Simulation summary

Compound & Symmetry & Case & Method & Remark & Net spin moment of the cell [μB] & Largest spin moment on one atom [μB] \\
\hline
orthorhombic Sn2Pt2NbSc & Pmn21 & neutral scandium self-interstitial (Sc(i)), 24 atoms/cell & MS1 & - & 2.988 & 1.247 \\
orthorhombic Mg2CaS3 & Immm & neutral calcium vacancy defect (VCa), 30 atoms/cell & r2SCAN+rVV10 & doubtful: the moment doesn't fit the electron count, so bands are partly filled on this k-mesh & 1.363 & 0.150 \\
K2MgC2O6 & R-3m & neutral C vacancy, 44-atom cell & r2SCAN & - & 4 & 1.219 \\
rhombohedral ordered TiPtGe0.75Si0.25 & R3m & substitutional silver on the platinum site (AgPt) (site 4 of 4), 1 in every 12 substituted & r2SCAN & - & 1 & 0.174 \\
tetragonal VMg6CaO8 & P4/mmm & neutral magnesium vacancy defect (Va(Mg)) (site 2 of 3), 32 atoms/cell & r2SCAN-L & - & 4 & 1.806 \\
rhombohedral Tl2YNaCl6 & R-3 & neutral yttrium vacancy defect (VY), 40 atoms/cell & AM05 & - & 0.999 & 0.279 \\
orthorhombic gallium tantalate & Pnc2 & neutral gallium vacancy defect (VGa), 24 atoms/cell & PBEsol & doubtful: the cell isn't fully relaxed & 3 & 0.467 \\
trigonal Ga2In4Se5S & P3m1 & neutral indium vacancy defect (VIn) (site 2 of 4), 36 atoms/cell & LDA & doubtful: the moment doesn't fit the electron count, so bands are partly filled on this k-mesh & 0.556 & 0.173 \\
monoclinic ZnAuCsSe2 & C2/m & neutral cesium vacancy defect (VCs), 30 atoms/cell & B1WC & doubtful & 0.000 & 0.000 \\
monoclinic BaCF & C2/m & substitutional phosphorus on the carbon site (PC), 1 in every 8 substituted & PBEsol & - & 1 & 0.181 \\
Cs2V5O13 & I4mm & S substituting for O (site 4 of 4), 1 in 26 & r2SCAN+D3(BJ) & - & 2 & 0.640 \\
3R-copper gallium oxide & - & substitutional phosphorus on the copper site (PCu), dopant: P, 14.3% & r2SCAN & - & 1.945 & 0.340 \\
orthorhombic ordered AlP0.75As0.25 & Amm2 & neutral phosphorus vacancy defect (VP) (site 2 of 4), 32 atoms/cell & SCAN & doubtful & 0.334 & 0.036 \\
tetragonal Hg2CdS3 & I-4m2 & neutral mercury vacancy defect (VHg), 30 atoms/cell & PBEsol & doubtful & 0.487 & 0.036 \\
monoclinic MgSr2TeO6 & C2/m & substitutional chlorine on the oxygen site (ClO) (5-fold site), 1 in every 24 substituted & r2SCAN & - & 1 & 0.148 \\
rhombohedral KB2SbO6 & R-3 & neutral copper in an interstitial position (Cu(i)), 40 atoms/cell & BEEF-vdW & doubtful: the moment doesn't fit the electron count, so bands are partly filled on this k-mesh & 0.552 & 0.068 \\